DFT-PBEsol predicts that Al1 Mg2 Ni1 [P6$_3$/mmc] (-1.5% uniaxial strain along [1-100]) has an atomic volume of 16.4 Å³/atom.

DFT-r2SCAN gives PuSe [Pm-3m] an electronic density of states near the Fermi level (within about 0.2 eV) of 0.768 states/eV per atom, an average v$_F$ of 2.200 10⁵ m/s, a DOS spin polarization near E$_F$ of 98.88 %, a VRH shear modulus G of 38.25 GPa, a Hill Young's modulus E$_H$ of 98.88 GPa and a C$_{11}$ of 123.9 GPa.